PbSnO2Se (I4mm), under 6 GPa pressure | GGA-PBEsol | density of states within about 0.2 eV of the Fermi level 0.325 states/eV per atom
Re3Se5Te, sheet | r²SCAN | density of states within about 0.2 eV of the Fermi level 0.358 states/eV per atom
FeCoB2 (Amm2), strained +4.5% in shear between [001] and [100] | GGA-PBE | density of states within about 0.2 eV of the Fermi level 0.618 states/eV per atom | mean Fermi velocity 2.115 10⁵ m/s | spin polarisation near the Fermi level -31.89 % | largest spin moment on one atom 1.006 μB | energy relative to the unstrained cell 9.281 meV/atom | shear stress 8.441 GPa
MoV4N5 (R-3m), under 8 GPa pressure | rSCAN | density of states within about 0.2 eV of the Fermi level 0.784 states/eV per atom
IrPtGe2 (Pmc2_1), -1.2% (010) biaxial strain | GGA-PBE | density of states within about 0.2 eV of the Fermi level 0.162 states/eV per atom | energy relative to the unstrained cell 4.286 meV/atom | mean in-plane stress, positive in tension -3.443 GPa
TiNiAl2 (Pmc21) | r²SCAN | density of states within about 0.2 eV of the Fermi level 0.716 states/eV per atom
Cd2STe (R-3m) | WC | density of states within about 0.2 eV of the Fermi level 0.254 states/eV per atom | mean Fermi velocity 5.347 10⁵ m/s
Hf2Ti2TaN5 (Imm2) | vdW-DF | density of states within about 0.2 eV of the Fermi level 0.422 states/eV per atom
ZnGeAs2 (R3m) | r²SCAN | density of states within about 0.2 eV of the Fermi level 0.122 states/eV per atom
MgCuO2 (P-6m2) | GGA-PBEsol (remark: doubtful: a missing or small moment may come from starting with too little spin, or none) | density of states within about 0.2 eV of the Fermi level 0.452 states/eV per atom | mean Fermi velocity 2.910 10⁵ m/s
RuCuAl2 (P4/mmm), -1% (100) biaxial strain | GGA-PBE | density of states within about 0.2 eV of the Fermi level 0.307 states/eV per atom | mean Fermi velocity 6.439 10⁵ m/s | energy relative to the unstrained cell 2.016 meV/atom | mean in-plane stress, positive in tension -2.389 GPa
Mn2NiZnAl4 (Pmmm), under biaxial strain of -4.5% in the (001) plane, other dimensions fixed | GGA-PBE | density of states within about 0.2 eV of the Fermi level 0.385 states/eV per atom | spin polarisation near the Fermi level -3.93 % | largest spin moment on one atom 2.233 μB | energy relative to the unstrained cell 55.06 meV/atom | mean in-plane stress, positive in tension -16.30 GPa
LaHfCoAu (Amm2) | GGA-PBEsol | density of states within about 0.2 eV of the Fermi level 0.799 states/eV per atom | mean Fermi velocity 3.412 10⁵ m/s
CaRuN2 (R3m), fixed PbRuN2 cell | GGA-PBE | density of states within about 0.2 eV of the Fermi level 0.363 states/eV per atom | mean Fermi velocity 2.373 10⁵ m/s
CoAlNi (P3m1) | GGA-PBEsol (remark: doubtful) | density of states within about 0.2 eV of the Fermi level 1.087 states/eV per atom
RuNiCo3 (I4mm) | GGA-PBE (remark: doubtful) | density of states within about 0.2 eV of the Fermi level 1.504 states/eV per atom
Na2BaNBr (P4/mmm) | PW91+SOC | density of states within about 0.2 eV of the Fermi level 0.317 states/eV per atom
Cu2MnN2 (P-3m1) | r²SCAN | density of states within about 0.2 eV of the Fermi level 0.218 states/eV per atom | spin polarisation near the Fermi level 44.43 % | largest spin moment on one atom 2.573 μB
CoNiGeSi (Pm), uniaxial strain ∥ [001]: -1% | rSCAN | density of states within about 0.2 eV of the Fermi level 0.331 states/eV per atom
Mn6InSnC2 (P4/mmm) | rSCAN | density of states within about 0.2 eV of the Fermi level 0.663 states/eV per atom | spin polarisation near the Fermi level -40.26 % | largest spin moment on one atom 2.898 μB
Sn3SSe2 (P-3m1), on the lattice of Pb3SSe2 | r2SCAN+rVV10 | density of states within about 0.2 eV of the Fermi level 0.344 states/eV per atom
CaCu5-type GdCo5, uniaxial strain ∥ [0001]: -1.5% | LAK | density of states within about 0.2 eV of the Fermi level 1.165 states/eV per atom | spin polarisation near the Fermi level -68.77 % | largest spin moment on one atom 6.524 μB
Zr5C2N3 (R-3m), under biaxial strain of +3% in the (0001) plane, other dimensions fixed | GGA-PBEsol | density of states within about 0.2 eV of the Fermi level 0.262 states/eV per atom | energy relative to the unstrained cell 39.21 meV/atom | mean in-plane stress, positive in tension 16.21 GPa
B4N2AsP (P1) | GGA-PBE | density of states within about 0.2 eV of the Fermi level 0.125 states/eV per atom
LiPtF6 (R-3) | AM05 | density of states within about 0.2 eV of the Fermi level 0.931 states/eV per atom
HfW2MoN4 (P-3m1), +3% biaxial strain in the (10-10) plane | GGA-PBE | density of states within about 0.2 eV of the Fermi level 0.380 states/eV per atom | energy relative to the unstrained cell 38.34 meV/atom | mean in-plane stress, positive in tension 18.72 GPa
TaPtS4 (P2/m), under 6 GPa pressure | optB88-vdW | density of states within about 0.2 eV of the Fermi level 0.577 states/eV per atom
MnP-type CoAs, -3% (001) biaxial strain | GGA-PBE | density of states within about 0.2 eV of the Fermi level 0.571 states/eV per atom | spin polarisation near the Fermi level 20.35 % | largest spin moment on one atom 0.302 μB | mean in-plane stress, positive in tension -8.968 GPa
ReFePtNi (Pmmm) | LDA (VWN) (remark: not the ground state) | density of states within about 0.2 eV of the Fermi level 1.423 states/eV per atom | mean Fermi velocity 2.408 10⁵ m/s | spin polarisation near the Fermi level 5.36 % | largest spin moment on one atom 1.714 μB
ZrSnTe4, sheet | r²SCAN | density of states within about 0.2 eV of the Fermi level 0.293 states/eV per atom
V2O5 (I4/mmm), fixed Ta2O5 cell | AM05 | density of states within about 0.2 eV of the Fermi level 0.401 states/eV per atom
Cu2Cd2N (P4/mmm), at 6 GPa | r²SCAN | density of states within about 0.2 eV of the Fermi level 0.341 states/eV per atom